| crystal | case | theory | remark | vertical ionization energy [eV] | adiabatic ionization energy (the cation is rearranged) [eV] | vertical electron affinity [eV] | adiabatic electron affinity [eV] | anion vertical detachment energy [eV] |
|---|---|---|---|---|---|---|---|---|
| gaseous SbO(OH)2 | name: dihydroxooxoantimony | CCSD(T)//ωB97X-D3(BJ) | not checked against measurements | 10.58 | 9.24 | 3.10 | 3.50 | 3.79 |